## amorphous indium-zinc oxide (5:1 In:Zn), In atom (bonded to 5 O and 1 H; to 5 O without the defect; 1.98 Å from the defect) at interstitial H (charge -1; as H on metal; nearest metals Zn at 1.7 Å, In at 2.0 Å, Zn at 2.5 Å, Zn at 3.2 Å and In at 3.3 Å)
HSE06 on r2SCAN geometries results
remark: such values missed their lab check, which had only other elements; a learned potential made the glass; usually not the lowest form at this charge
quadrupole coupling C_Q of ¹¹⁵In: -139 MHz

## amorphous In-Ga-Zn oxide (In:Ga:Zn = 10:1:1), In atom (bonded to 6 O; 3.30 Å from the defect) at interstitial H (charge -1; as H on metal; nearest metals Ga at 1.6 Å, In at 2.9 Å, In at 3.1 Å, Zn at 3.2 Å and In at 3.3 Å)
LAK on r2SCAN geometries results
remark: such values missed their lab check, which had only other elements; a learned potential made the glass; the structure isn't a minimum in HSE06; usually not the lowest form at this charge
quadrupole coupling C_Q of ¹¹⁵In: -216 MHz

## amorphous indium-gallium oxide (1:2 In:Ga), In atom (bonded to 6 O at 2.09 to 2.62 Å), melt-quench model no. 3, without defects
r²SCAN results
remark: such values missed their lab check, which had only other elements; a learned potential made the glass
quadrupole coupling C_Q of ¹¹⁵In: 272 MHz
field-gradient asymmetry η: 0.70

## amorphous InGaZnO_x (In/Ga/Zn molar ratio 3/2/1), In atom (bonded to 6 O at 2.07 to 2.54 Å), melt-quench model no. 4, without defects
HSE06 on r2SCAN geometries results
remark: such values missed their lab check, which had only other elements; a learned potential made the glass
quadrupole coupling C_Q of ¹¹⁵In: -196 MHz

## amorphous indium-zinc oxide (2:1 In:Zn), In atom (bonded to 4 O; 3.71 Å from the defect) at an O vacancy (charge 0; the missing O was bonded to 4 In; nearest metals In at 1.7 Å, In at 2.4 Å, In at 2.5 Å, In at 2.8 Å and Zn at 3.7 Å)
LAK on r2SCAN geometries results
remark: such values missed their lab check, which had only other elements; a learned potential made the glass; includes a lasting rearrangement of the glass
quadrupole coupling C_Q of ¹¹⁵In: 358 MHz

## amorphous indium-gallium oxide (2:1 In:Ga), In atom (bonded to 6 O at 2.07 to 2.29 Å), melt-quench model no. 5, without defects
r²SCAN results
remark: such values missed their lab check, which had only other elements; a learned potential made the glass
quadrupole coupling C_Q of ¹¹⁵In: -184 MHz
field-gradient asymmetry η: 0.71

## amorphous indium-gallium oxide (3:1 In:Ga), In atom (bonded to 5 O at 2.05 to 2.26 Å), melt-quench model no. 8, without defects
HSE06 on r2SCAN geometries results
remark: such values missed their lab check, which had only other elements; a learned potential made the glass
quadrupole coupling C_Q of ¹¹⁵In: -121 MHz

## amorphous InGaZnO_x (In/Ga/Zn molar ratio 2/3/1), In atom (bonded to 6 O; 3.72 Å from the defect) at an O vacancy (charge 0; the missing O was bonded to 2 In and 2 Ga; nearest metals Ga at 1.7 Å, In at 1.9 Å, Ga at 2.6 Å, In at 2.7 Å and Ga at 3.6 Å)
LAK on r2SCAN geometries results
remark: such values missed their lab check, which had only other elements; a learned potential made the glass
quadrupole coupling C_Q of ¹¹⁵In: -297 MHz

## amorphous indium-gallium oxide (1:1 In:Ga), In atom (bonded to 5 O at 2.07 to 2.21 Å), melt-quench model no. 5, without defects
r²SCAN results
remark: such values missed their lab check, which had only other elements; a learned potential made the glass
quadrupole coupling C_Q of ¹¹⁵In: 294 MHz
field-gradient asymmetry η: 0.33

## amorphous indium-gallium oxide (1:5 In:Ga), In atom (bonded to 6 O at 2.08 to 2.36 Å), melt-quench model no. 4, without defects
r²SCAN results
remark: such values missed their lab check, which had only other elements; a learned potential made the glass
quadrupole coupling C_Q of ¹¹⁵In: -139 MHz
field-gradient asymmetry η: 0.49

## amorphous InGaZnO_x (In/Ga/Zn molar ratio 5/1/6), In atom (bonded to 5 O; 2.52 Å from the defect) at interstitial H (charge -1; as a hydroxyl; nearest metals Zn at 2.3 Å, In at 2.5 Å, Ga at 2.8 Å, In at 3.0 Å and Zn at 3.2 Å)
r²SCAN results
remark: such values missed their lab check, which had only other elements; a learned potential made the glass; it may ionize in a larger cell; metals trap two of the electrons, and in HSE06 such forms are almost never as stable as charge +1; includes a lasting rearrangement of the glass; the sign means little, as η is near 1
quadrupole coupling C_Q of ¹¹⁵In: -230 MHz
field-gradient asymmetry η: 0.93

## InGaZnO4 (amorphous, quench rate = 3 K/ps), In atom (bonded to 5 O; 2.60 Å from the defect) at an O vacancy holding one H (charge -1; as H on metal; the missing O was bonded to 1 In, 1 Ga and 1 Zn; nearest metals Ga at 1.6 Å, In at 1.9 Å, Zn at 1.9 Å, Ga at 3.2 Å and In at 3.5 Å)
LAK on r2SCAN geometries results
remark: such values missed their lab check, which had only other elements; a learned potential made the glass; metals trap two of the electrons, and in HSE06 such forms are almost never as stable as charge +1; includes a lasting rearrangement of the glass
quadrupole coupling C_Q of ¹¹⁵In: 109 MHz

## amorphous InGaZnO_x (In/Ga/Zn molar ratio 2/1/2), In atom (bonded to 4 O and 1 H; to 5 O without the defect; 1.77 Å from the defect) at interstitial H (charge -1; as H on metal; nearest metals Ga at 1.7 Å, In at 1.8 Å, Zn at 3.0 Å, In at 3.0 Å and Zn at 3.1 Å)
HSE06 on r2SCAN geometries results
remark: such values missed their lab check, which had only other elements; a learned potential made the glass; usually not the lowest form at this charge; includes a lasting rearrangement of the glass
quadrupole coupling C_Q of ¹¹⁵In: 321 MHz

## amorphous In-Ga-Zn oxide (In:Ga:Zn = 2:1:3), In atom (bonded to 5 O at 2.06 to 2.30 Å), defect-free, quenched sample 4
r²SCAN results
remark: such values missed their lab check, which had only other elements; a learned potential made the glass
quadrupole coupling C_Q of ¹¹⁵In: -259 MHz
field-gradient asymmetry η: 0.35

## amorphous InGaZnO_x (In/Ga/Zn molar ratio 5/1/3), In atom (bonded to 5 O; to 6 O without the defect; 2.67 Å from the defect) at interstitial H (charge -1; as a hydroxyl; nearest metals Ga at 2.3 Å, Zn at 2.4 Å, In at 2.7 Å, Zn at 2.8 Å and In at 2.9 Å)
HSE06 on r2SCAN geometries results
remark: such values missed their lab check, which had only other elements; a learned potential made the glass; it may ionize in a larger cell; metals trap two of the electrons, and in HSE06 such forms are almost never as stable as charge +1; includes a lasting rearrangement of the glass; the sign means little, as η is near 1
quadrupole coupling C_Q of ¹¹⁵In: -204 MHz

## amorphous InGaZnO_x (In/Ga/Zn molar ratio 4/1/1), In atom (bonded to 6 O; 3.84 Å from the defect) at an O vacancy (charge +2; the missing O was bonded to 2 In and 1 Ga; nearest metals In at 2.3 Å, Ga at 2.6 Å, In at 2.8 Å, Zn at 3.0 Å and In at 3.8 Å)
r²SCAN results
remark: such values missed their lab check, which had only other elements; a learned potential made the glass; the sign means little, as η is near 1
quadrupole coupling C_Q of ¹¹⁵In: -135 MHz
field-gradient asymmetry η: 0.91

## am-In2O3, In atom (bonded to 5 O and 1 H; to 5 O without the defect; 2.38 Å from the defect) at an O vacancy holding one H (charge -1; as H on metal; the missing O was bonded to 3 In; nearest metals In at 1.7 Å, In at 1.9 Å, In at 2.2 Å, In at 3.3 Å and In at 3.7 Å)
HSE06 on r2SCAN geometries results
remark: such values missed their lab check, which had only other elements; a learned potential made the glass; the structure isn't a minimum in HSE06; it may ionize in a larger cell; metals trap two of the electrons, and in HSE06 such forms are almost never as stable as charge +1
quadrupole coupling C_Q of ¹¹⁵In: 279 MHz

## amorphous In-Zn oxide (In:Zn = 1:1), In atom (bonded to 6 O; 2.84 Å from the defect) at interstitial H (charge -1; as a hydroxyl; nearest metals In at 2.5 Å, In at 2.7 Å, In at 2.8 Å, In at 2.8 Å and In at 3.1 Å)
LAK on r2SCAN geometries results
remark: such values missed their lab check, which had only other elements; a learned potential made the glass; it may ionize in a larger cell; metals trap two of the electrons, and in HSE06 such forms are almost never as stable as charge +1
quadrupole coupling C_Q of ¹¹⁵In: 180 MHz

## amorphous indium-zinc oxide (1:2 In:Zn), In atom (bonded to 5 O; 2.67 Å from the defect) at interstitial H (charge -1; as a hydroxyl; nearest metals Zn at 2.7 Å, In at 2.7 Å, Zn at 2.8 Å, Zn at 3.1 Å and Zn at 3.1 Å)
r²SCAN results
remark: such values missed their lab check, which had only other elements; a learned potential made the glass; it may ionize in a larger cell; metals trap two of the electrons, and in HSE06 such forms are almost never as stable as charge +1; includes a lasting rearrangement of the glass
quadrupole coupling C_Q of ¹¹⁵In: 355 MHz
field-gradient asymmetry η: 0.77

## amorphous indium-zinc oxide (1:3 In:Zn), In atom (bonded to 5 O; 3.65 Å from the defect) at interstitial H (charge -1; as H on metal; nearest metals In at 1.8 Å, Zn at 2.5 Å, Zn at 2.6 Å, Zn at 2.7 Å and Zn at 3.2 Å)
HSE06 on r2SCAN geometries results
remark: such values missed their lab check, which had only other elements; a learned potential made the glass; usually not the lowest form at this charge
quadrupole coupling C_Q of ¹¹⁵In: -141 MHz